Task: estimate the r2SCAN+rVV10 result for a Cd(0001)/SrO-terminated cubic perovskite-type SrTiO3(001) stack (remark: this method failed a lab check: a work of adhesion's change between two substrates).
Answer: work of separation W_sep 0.63 J/m2, min(W_sep, 2γ_metal) 0.63 J/m2 and Young–Dupré contact angle 68 deg

Task: estimate the r2SCAN with HSE06 band edges result for an Os3Ta gate electrode on Al2O3 (remark: a learned potential made the glass; doubtful).
Answer: Schottky barrier to the valence band 3.887 eV

Q: What does r2SCAN meta-GGA give for substitutional C on the P site at the TiN(001)/InP(001) interface (1.43 × 10¹⁴ atoms per square centimeter) (remark: the Fermi level reaches a band edge; an idealized interface; this method failed its lab check on Si and Ge)?
A: The n-SBH shift relative to the undoped interface is 0.89 eV.

Task: estimate the r2SCAN+rVV10 with HSE06 band edges result for a hexagonal Si3N4(10-10)/trigonal Ge2Sb2Te5(0001) junction.
Answer: valence band offset (Si3N4 relative to Ge2Sb2Te5) -1.85 eV and conduction band offset (Si3N4 relative to Ge2Sb2Te5) 3.60 eV

Q: What does r2SCAN with HSE06 band edges give for the NbIr3/GaN(0001) metal-semiconductor junction (remark: this method failed its lab check)?
A: The Schottky barrier to the conduction band is 1.57 eV and the Schottky barrier to the valence band is 1.58 eV.

Q: What does r2SCAN+rVV10 give for monoclinic TaSb2(001) grown on orthorhombic ScGe(111)?
A: The work of separation W_sep is 2.53 J/m2, the minimum atom–atom distance between film and substrate is 2.59 angstrom and the contact potential across the interface is -0.38 eV.

Task: estimate the r2SCAN+rVV10 result for chalcopyrite-type ZnSnSb2(110) grown on B3 AlSb(110).
Answer: ideal work of separation 1.40 J/m2, d_min across the interface 2.61 angstrom and interfacial dipole 0.03 eV

Q: What does r2SCAN meta-GGA give for the Rh2P/CdSe(10-10) metal-semiconductor junction?
A: The areal energy density of the interface is 1.36 J/m2.

Task: estimate the r2SCAN meta-GGA result for substitutional Se on the P site at the TiN(001)/InP(001) interface (0.72 × 10¹⁴ atoms per square centimeter) (remark: the reference site may not be converged; an idealized interface; this method failed its lab check on Si and Ge).
Answer: dopant energy at the interface relative to that in bulk InP -1.13 eV

Task: estimate the r2SCAN+rVV10 result for D019 Ti3Al(10-10) grown on cubic HfN(100).
Answer: work of separation W_sep 3.18 J/m2, minimum atom–atom distance between film and substrate 2.18 angstrom and contact potential across the interface 1.52 eV

Task: estimate the r2SCAN+rVV10 with HSE06 band edges result for a cubic CdS(100)/cubic InP(100) junction, coincidence cell 2 (remark: this method missed its lab check).
Answer: conduction band offset (CdS relative to InP) 0.14 eV
In experiments on the interface of InP with CdS, the conduction band offset is 0.3 eV (in size, (100) face, crystalline CdS on InP(100), photoemission).

Q: What does r2SCAN+rVV10 give for an Al(110) contact to monolayer ZrSe2?
A: The unrelaxed work of adhesion is 0.772 J/m2, the monolayer–substrate separation is 2.487 angstrom, the work function Φ of the contact is 4.081 eV and the vacuum level shift on adding the 2D layer is 0.933 eV.

Task: estimate the r2SCAN+rVV10 result for Fm-3m BaF2(111) on P63/mmc WS2(0001).
Answer: work of separation W_sep 0.26 J/m2, minimum atom–atom distance between film and substrate 2.90 angstrom and interfacial dipole -0.09 eV

Task: estimate the r2SCAN+rVV10 result for R-3 Ba2BiSbO6(10-14) on P4/nmm LaOF(100).
Answer: work of separation W_sep 1.09 J/m2, minimum atom–atom distance between film and substrate 2.41 angstrom and interfacial dipole 1.34 eV

Task: estimate the HSE06+SOC result for GaAs/In0.1875Ga0.8125As0.9375P0.0625 on GaAs(110).
Answer: conduction band offset (In0.1875Ga0.8125As0.9375P0.0625 relative to GaAs) -0.108 eV, valence band offset (GaAs relative to In0.1875Ga0.8125As0.9375P0.0625) -0.063 eV, calculated energy gap of GaAs 1.304 eV and calculated energy gap of In0.1875Ga0.8125As0.9375P0.0625 1.133 eV

Task: estimate the r2SCAN meta-GGA result for a largely disordered Ni3Hf gate electrode on ZrO2, with 4.5 O/nm² at the interface (remark: a learned potential made the glass).
Answer: metal work function after separation from the dielectric 4.408 eV

Task: estimate the r2SCAN+rVV10 with HSE06 band edges result for a film of monoclinic MoO2(010) on orthorhombic LaGaO3(110) (remark: this method failed a lab check: a barrier's change between two metals on one substrate).
Answer: Schottky barrier to the conduction band 2.21 eV and Schottky barrier to the valence band 3.29 eV

Task: estimate the r2SCAN+rVV10 with HSE06 band edges result for a film of hexagonal TaB2(10-11) on cubic ScNiSb(110) (remark: this method failed a lab check: a barrier's change between two metals on one substrate).
Answer: Schottky barrier to the conduction band 0.17 eV and Schottky barrier to the valence band 0.20 eV

Q: What does r2SCAN+rVV10 with HSE06 band edges give for a film of pyrite-type PdSb2(110) on cubic MgS(100) (remark: this method failed a lab check: a barrier's change between two metals on one substrate)?
A: The Schottky barrier to the conduction band is 2.06 eV and the Schottky barrier to the valence band is 1.77 eV.

Task: estimate the HSE06+SOC result for a SiGe (40.625% Ge)/SiGe (75% Ge) heterostructure grown on Si(001).
Answer: conduction band offset (Si0.25Ge0.75 relative to Si0.59375Ge0.40625) 0.137 eV, valence band offset (Si0.59375Ge0.40625 relative to Si0.25Ge0.75) -0.360 eV, calculated energy gap of Si0.59375Ge0.40625 0.831 eV and calculated energy gap of Si0.25Ge0.75 0.608 eV

Task: estimate the r2SCAN+rVV10 with HSE06 band edges result for a cubic BP(111)B/CaF2-type UN2(111) junction.
Answer: valence band offset (BP relative to UN2) 0.11 eV and conduction band offset (BP relative to UN2) 0.72 eV

Q: What does r2SCAN+rVV10 with HSE06 band edges give for a film of CaF2-type NiSi2(110) on orthorhombic SiS2(010) (remark: this method failed a lab check: a barrier's change between two metals on one substrate)?
A: The Schottky barrier to the conduction band is 1.39 eV and the Schottky barrier to the valence band is 2.49 eV.

Q: What does r2SCAN+rVV10 with HSE06 band edges give for a Pt(111)/scheelite-type HfGeO4(001) stack?
A: The Schottky barrier to the conduction band is 2.50 eV.

Q: What does r2SCAN meta-GGA give for the GdB6/Ge(110) metal-semiconductor junction?
A: The areal energy density of the interface is 1.23 J/m2.